Calculated properties

orthorhombic RbCs3F4 in Cmmm; PET-MAD-S 1.6 (machine-learned potential); lowest optical phonon at the zone centre (negative if imaginary) 44.98 cm⁻¹
hexagonal tungsten disulfide in P6_3/mmc, -2% equibiaxial strain in (0001); DFT (LDA); lowest optical phonon at the zone centre (negative if imaginary) 39.20 cm⁻¹
hexagonal TiGeC2 in P6_3mc, +1.6% equibiaxial strain in (0001); DFT (LDA); lowest optical phonon at the zone centre (negative if imaginary) 84.85 cm⁻¹
rhombohedral lithium hexafluoroarsenate in R-3, -3% [11-20] uniaxial strain; DFT-PBEsol; lowest optical phonon at the zone centre (negative if imaginary) 92.03 cm⁻¹; mean electronic relative permittivity 2.087; long-wavelength refractive index (mean over directions) 1.445
AlSb in F-43m, +3% biaxial strain in the (111) plane, other dimensions held; DFT-PBEsol; lowest optical phonon at the zone centre (negative if imaginary) 288.3 cm⁻¹
hexagonal Zn5C2Te in P-62m, -2% equibiaxial strain in (0001); DFT-PBE; lowest optical phonon at the zone centre (negative if imaginary) 44.22 cm⁻¹
Pb2CdS2Se in P3m1; PET-OMAD-S (machine-learned potential); lowest optical phonon at the zone centre (negative if imaginary) 46.72 cm⁻¹
TaW2 in Fmmm; SevenNet-0 (machine-learned potential); lowest optical phonon at the zone centre (negative if imaginary) 62.02 cm⁻¹
hexagonal aluminum diboride in P6/mmm; DFT (LDA); lowest optical phonon at the zone centre (negative if imaginary) 305.1 cm⁻¹
hexagonal Sn2CuAu in P-6m2; PET-OMat-S (machine-learned potential); lowest optical phonon at the zone centre (negative if imaginary) 42.92 cm⁻¹
monoclinic ZnMg2Cl6 in C2/m, +2% equibiaxial strain in (001); PBE+D3(BJ); lowest optical phonon at the zone centre (negative if imaginary) 79.92 cm⁻¹; mean electronic relative permittivity 3.071; long-wavelength refractive index (mean over directions) 1.752
monoclinic Al2GaBAs4 in Cm; SevenNet-l3i5 (machine-learned potential); lowest optical phonon at the zone centre (negative if imaginary) 71.83 cm⁻¹
wurtzite ZnSe in P63mc, +1.2% biaxial strain in the (10-10) plane; Stillinger-Weber (force field); lowest optical phonon at the zone centre (negative if imaginary) 79.81 cm⁻¹
rhombohedral AlInSb2 in R3m, external pressure of 0.5 GPa; DFT-PBE; lowest optical phonon at the zone centre (negative if imaginary) 39.72 cm⁻¹
alpha-lithium aluminate in R-3m, (0001)-plane biaxial strain: +1%, cell clamped out of plane; rigid-ion Morse (force field); lowest optical phonon at the zone centre (negative if imaginary) 279.2 cm⁻¹
CsCuO in Cmcm; DFT-PBEsol; lowest optical phonon at the zone centre (negative if imaginary) 36.37 cm⁻¹